Computed values

The band of the symmetric Si-Cl stretch of Cl bonded to Si (mixed with the Si-Si stretch of SiH bonded to two Cl and Si; one mode per cell) at the reacting site after the step SiHCl3(g) → SiHCl2* + Cl* (at two bonded surface atoms (bare Si and bare Si)) on otherwise H-terminated Si(110) (1.3 nm² cell) was studied in r2SCAN+rVV10 (remark: the product may have lower forms), where its harmonic wavenumber equals 531 cm-1 and its harmonic wavenumber with D in place of H equals 515 cm-1.
The band of the rock of CH3 bonded to C (mixed with the rock of CH2 bonded to C and N; the 4th highest in wavenumber of 4 such; 2 modes per cell) at the reacting site after the step Hf(NEtMe)4 → Hf(NEtMe)3* + NEtMe* on bare α-quartz SiO2(0001), closed by siloxane bridges (1.4 nm² cell) was studied in r2SCAN+rVV10 (remark: such values missed their lab check in r2SCAN+rVV10; the product may have lower forms), where its harmonic wavenumber (intensity-weighted mean) equals 795 cm-1 and its harmonic wavenumber with D in place of H equals 588 cm-1.